Q: What does r2SCAN meta-GGA give for LaPtP [P-6m2]?
A: The volume is 21.2 Å^3/atom.

Task: estimate the r2SCAN meta-GGA result for Cu2FeGaS4 [P2221, orthorhombic].
Answer: volume 18.4 Å^3/atom

Task: estimate the r2SCAN+rVV10 result for PbAl2S4 [I422, tetragonal] (nonmagnetic calculation).
Answer: volume 22.9 Å^3/atom

Task: estimate the DFT (PBE) result for CsBaBi [P4/nmm].
Answer: volume 56.5 Å^3/atom